DFT results

r2SCAN+D3(BJ)-ATM predicts that Ag₂AuF₆Na₃ in C2/m (+1.6% biaxial strain in the (001) plane, other dimensions held) has a one-third of the trace of the high-frequency dielectric tensor of 3.123 and a long-wavelength index of refraction (isotropic average) of 1.767.
r2SCAN gives K2HgCl4 in C2/m a one-third of the trace of the high-frequency dielectric tensor of 2.874 and a long-wavelength index of refraction (isotropic average) of 1.695.
AM05 gives HfO₄Sn in I-4m2 a one-third of the trace of the high-frequency dielectric tensor of 4.000, a long-wavelength index of refraction (isotropic average) of 2.000 and a birefringence Δn (ne − no) of 0.012.
PBEsol gives Ga3AlP2As2 in R3m (+3% biaxial strain in the (11-20) plane) (remark: doubtful) a one-third of the trace of the high-frequency dielectric tensor of 11.87 and a long-wavelength index of refraction (isotropic average) of 3.445.